DFT results

At the rev-vdW-DF2 level, Ir(211) with adsorbed N₂H₄ (remark: this method missed its lab check) shows an adsorption energy (negative if bound) of -2.08 eV and a formation energy (against NH3(g) and H2(g)) of -0.18 eV.

According to r2SCAN+rVV10, Ca-doped monoclinic ZrO₂ (P21/c) with Ca on 6.25% of cation sites and charge-compensating vacancies on 3.12% of O sites (-2% biaxial strain relative to the polar phase's (001) plane, lowest-energy orientation for this phase, one Zr₃₀Ca₂O₆₂ SQS cell) (remark: the monoclinic phase is strongly distorted) has an effective coordination number of Ca of 5.9, a mean bond length of Ca of 2.251 Å, an effective coordination number of Zr of 6.4, a mean bond length of Zr of 2.114 Å, an effective coordination number of O of 3.3 and a mean bond length of O of 2.122 Å.

At the one-shot HSE06 on r2SCAN+rVV10 orbitals and geometries level, a wurtzite GaN (101̄0) slab model (space group P63mc, 6 cation layers, no substrate) (2×1 in-plane cell, uptake of 3 HF per face per 33 Å²) (remark: this method missed its lab check; some molecules are loosely bound and turn easily; sensitive to the arrangement of H; the k-mesh can miss a band edge) shows an ionisation energy (from the bulk band edge, mean of both faces) of 8.71 eV.

According to r2SCAN, an O atom (bonded to 1 In, 1 Ga and 1 Zn; 3.66 Å from the defect) (the higher in shift of 2 such) at interstitial H (charge +1; as a hydroxyl; nearest metals Ga at 2.5 Å, Zn at 2.5 Å, Zn at 2.7 Å, Ga at 2.7 Å and Ga at 2.8 Å) in amorphous InGaZnO₄ (remark: not checked against measurements; a learned potential made the glass; includes a lasting rearrangement of the glass; without the cell's charged background, about 0.2 eV higher per unit of positive charge; with the core hole its sign may differ) has an initial-state O 1s binding-energy shift (relative to its element's mean in the defect-free film) of 0.01 eV and an initial-state O 1s binding-energy shift (relative to the same atom without the defect) of 0.15 eV.